Calculated properties

Q: What does MACE-MPA-0 (machine-learned potential) give for NbCrBa$_2$S$_4$O$_2$ (space group I4/mmm) (remark: not the ground state)?
A: The cell volume per atom is 20.4 Å^3/atom.

Q: What does WC give for SnSi$_2$Ge$_3$ (space group I$\bar{4}$m2)?
A: The cell volume per atom is 23.6 Å^3/atom.

Task: estimate the DFT (PBEsol) result for BiAlCa$_2$O$_6$ (space group R3).
Answer: cell volume per atom 12.7 Å^3/atom

Task: estimate the r2SCAN meta-GGA result for B$_5$N$_3$PAs (space group Imm2) (+1.5% biaxial strain in the (100) plane).
Answer: cell volume per atom 8.6 Å^3/atom

Task: estimate the vdW-DF3-opt2 result for Ir$_3$Si (space group I4/mcm).
Answer: cell volume per atom 13.8 Å^3/atom

Q: What does PET-OMat-S (machine-learned potential) give for ZnAuLa (space group P$\bar{6}$m2)?
A: The cell volume per atom is 23.6 Å^3/atom.

Task: estimate the DFT (PBEsol) result for Ga$_2$Ag$_2$SSe$_3$ (space group C2).
Answer: cell volume per atom 23.3 Å^3/atom

Q: What does PET-MAD-S 1.6+D3(BJ) (machine-learned potential) give for CuNaS (space group F$\bar{4}$3m)?
A: The cell volume per atom is 17.0 Å^3/atom.

Task: estimate the r2SCAN meta-GGA result for Ti$_2$N$_2$Se (space group P$\bar{3}$m1).
Answer: cell volume per atom 12.9 Å^3/atom

Task: estimate the HSE06 hybrid DFT result for Pd$_4$Zr$_3$Sb$_4$ (space group I$\bar{4}$2m).
Answer: cell volume per atom 22.7 Å^3/atom

Q: What does HSE06 hybrid DFT give for Ac2YTl3Te6 (space group C2/m) (+1% biaxial strain in the (010) plane)?
A: The cell volume per atom is 39.3 Å^3/atom.

Task: estimate the SG4 result for AlLiTe$_2$ (space group I4/mcm).
Answer: cell volume per atom 25.3 Å^3/atom